First-principles data

Q: What does r2SCAN meta-GGA give for Al5Ga (C2)?
A: The mean distance from Ga to its 6 nearest neighbours is 2.607 Å and the mean distance from Al to its 6 nearest neighbours is 2.673 Å.